[harmonic transition-state theory on optB88-vdW//rev-vdW-DF2] MoO2Cl2* → MoOCl2* + O* on Mo(321) precovered with 7.2 Cl/nm², 1.11 nm² cell (remark: the same calculation in rev-vdW-DF2 missed its lab check on clean surfaces' barriers; the layer rearranges into a higher form than its reference, and a lower one may exist; may be too fast, as any rise to the separated fragments isn't counted): log10(k_f/s⁻¹) at 200 °C = 7.7, log10(k_f/s⁻¹) at 300 °C = 8.6, log10(k_f/s⁻¹) at 400 °C = 9.3, log10 of the reactive sticking coefficient at 300 °C, neglecting site blocking by the layer = 0.0
[harmonic transition-state theory on rev-vdW-DF2] reaction HCOOH* → HCOO* + H* on Rh(211) precovered with 1.7 hfac per nm², 1.78 nm² cell, hfac: hexafluoroacetylacetonate (remark: this method missed its lab check on clean surfaces' barriers; the layer has a lower arrangement that the search missed; the search may have missed a lower arrangement of the layer): log10(k_f/s⁻¹) at 200 °C = 9.3, log10(k_f/s⁻¹) at 300 °C = 10.0, log10(k_f/s⁻¹) at 400 °C = 10.5, lg(k_rev/s⁻¹) at 300 °C, site-normalised, unit coverages = 2.8
[harmonic transition-state theory on rev-vdW-DF2] ethyl-to-ethylene step CpRu(CO)2Et* → CpRu(CO)2(C2H4)* + H* on Ru(10-15) with a precoverage of 8.9 CO per square nanometre, 1.69 nm² cell (remark: this method missed its lab check on clean surfaces' barriers; may be too fast, as any rise to the separated fragments isn't counted): log10(k_f/s⁻¹) at 200 °C = 3.6, log10(k_f/s⁻¹) at 300 °C = 5.2, log10(k_f/s⁻¹) at 400 °C = 6.3
[harmonic transition-state theory on optB88-vdW//rev-vdW-DF2] reaction HF* → F* + H* on Si-terminated HfSi(210) (axes b < c < a) (remark: the same calculation in rev-vdW-DF2 missed its lab check on barriers): log10(k_f/s⁻¹) at 200 °C = 13.0, log10(k_f/s⁻¹) at 300 °C = 13.1, log10(k_f/s⁻¹) at 400 °C = 13.1, lg(k_rev/s⁻¹) at 300 °C, site-normalised, unit coverages = 0.2, common logarithm of the reaction probability per molecule striking the surface from the gas at 300 °C = 0.0
[harmonic transition-state theory on optB88-vdW//rev-vdW-DF2] the reaction Ir(Me-amd)(CO)2* → Ir(CO)2* + Me-amd* on Ir(111) precovered with 15.5 Zn per nm², 1.61 nm² cell, Me-amd: N,N'-dimethylacetamidinate (remark: the same calculation in rev-vdW-DF2 missed its lab check on clean surfaces' barriers; DFT didn't follow the whole path; may be too fast, as any rise to the separated fragments isn't counted): log10(k_f/s⁻¹) at 200 °C = 8.8, log10(k_f/s⁻¹) at 300 °C = 9.5, log10(k_f/s⁻¹) at 400 °C = 10.0, common logarithm of the reaction probability per molecule striking the surface from the gas at 300 °C = 0.0
[harmonic transition-state theory on r2SCAN+rVV10//rev-vdW-DF2] the reaction Ru(acac)2(CO)2* → Ru(acac)2(CO)* + CO* on Al-terminated RuAl(100) precovered with 14.9 Al per nm², 1.61 nm² cell, acac: acetylacetonate (remark: the same calculation in rev-vdW-DF2 missed its lab check on clean surfaces' barriers; the program warned about an electronic state; an adsorbed state may be short-lived; the layer is metastable; may be too fast, as any rise to the separated fragments isn't counted): log10(k_f/s⁻¹) at 200 °C = 1.9, log10(k_f/s⁻¹) at 300 °C = 3.9, log10(k_f/s⁻¹) at 400 °C = 5.3